## Ru(tmm)(CO)3 adsorbed on Ru(10-15) precovered with 8.9 NH per nm², 1.69 nm² cell, tmm: trimethylenemethane
rev-vdW-DF2 results
sum of net atomic Bader charges over the adsorbate: -1.03 e
ΔΦ (after minus before adsorption): 0.86 eV
ω_max of the adsorbate (harmonic): 3108 1/cm